Simulation summary

1. O vacancy near the interface between monoclinic ZrO<sub>2</sub>(001) and amorphous SiO<sub>2</sub>, ZrO<sub>2</sub> on top, 1.8 Å into the monoclinic ZrO2 from interface 2, at a site bonded to 3 Zr: TASK (remark: one site in one model; not converged with the cell's size; the same calculation in HSE06 missed its lab check) (+2/+1) charge transition level above the VBM of monoclinic ZrO<sub>2</sub> 3.70 eV